Computed values

r²SCAN ΔSCF on r²SCAN+rVV10 geometries run on Ge(100)-(2×1), with one H on each dimer atom, surface Ge atom (bonded to H and 2 Ge, and to O of the adsorbate; level with the adsorbate-free surface's top heavy atom) beside reacted MoO2Cl2 (inserted into a surface Ge-Ge bond), coverage 0.78 per nm² (remark: its lab check passed, but had no case like this; a 3p hole stands in for the 3d one; other products may be lower) finished: Ge 3d5/2 binding energy (referenced to the vacuum level of the adsorbate-free surface, calibrated to one measured line) = 34.67 eV, Ge 3d5/2 chemical shift referenced to the substrate's own Ge 3d5/2 line = 1.01 eV, initial-state Ge 3d5/2 chemical shift referenced to the substrate signal = 0.59 eV, final-state relaxation term in BE(Ge 3d5/2) − BE(substrate Ge 3d5/2) = 0.42 eV
HSE06 ΔSCF on r²SCAN+rVV10 geometries run on Si0.5Ge0.5(100)-(2×1), with one H on each dimer atom, surface Ge atom (bonded to 2 H and 2 Ge; 0.1 Å above the adsorbate-free surface's top heavy atom) beside reacted tBuOH (split into C4H9O (on Si) and H (on Ge)), coverage 0.82 per nm² (remark: one random arrangement of the alloy; a 3p hole stands in for the 3d one; other products may be lower) finished: Ge 3d5/2 binding energy (referenced to the vacuum level of the adsorbate-free surface, calibrated to one measured line) = 34.06 eV, Ge 3d5/2 chemical shift referenced to the substrate's own Ge 3d5/2 line = 0.37 eV